First-principles data

CSi [Cmc2$_1$, #36] was studied in a calculation of effective masses (r²SCAN on HSE06's structure, without spin-orbit coupling), where its distance from the electrons' edge to the other spin's equals 0.00 eV, its electrons' distance to the next band at their edge equals 0.09 eV, its holes' least distance to the next band, among the states near their edge equals 0.00 eV, its hole mass in the lightest direction equals 0.93 mₑ, its hole mass in the heaviest direction equals 1.97 mₑ and its distance from the holes' edge to the other spin's equals 0.00 eV. When CSi (4H, P63mc) is measured, the hole mass is 1 m_e (density-of-states).

Within a calculation of effective masses (r²SCAN on HSE06's structure, without spin-orbit coupling), BeSiN2 [Pmc21] is found to have a distance from the electrons' edge to the other spin's of 0.00 eV, an electrons' distance to the next band at their edge of 2.87 eV, a holes' least distance to the next band, among the states near their edge of 0.03 eV, a hole mass in the lightest direction of 0.99 mₑ, a hole mass in the heaviest direction of 5.58 mₑ and a distance from the holes' edge to the other spin's of 0.00 eV.